Simulation summary

crystal	space group	functional	bulk modulus [GPa]
In₄Al₄P₄Sb₃As	R3m	GGA-PBE	55